Calculated properties

formula  system  theory  remark  initial-state O 1s binding-energy shift (relative to its element's mean in the defect-free film) [eV]  initial-state O 1s binding-energy shift (relative to the same atom without the defect) [eV]
amorphous InGaZnO4  O atom (of a hydroxyl; neighbours Zn at 1.94 Å (which has 4 O), In at 2.14 Å (6 O), Zn at 2.14 Å (5 O); H at 0.986 Å; 0.99 Å from the defect) at interstitial H (charge +1; as a hydroxyl; nearest metals In at 2.4 Å, Zn at 2.5 Å, Zn at 2.6 Å, In at 2.6 Å and Ga at 2.7 Å)  r²SCAN  not checked against measurements; a learned potential made the glass; without the cell's charged background, about 0.2 eV higher per unit of positive charge; with the core hole its sign may differ  1.05  1.77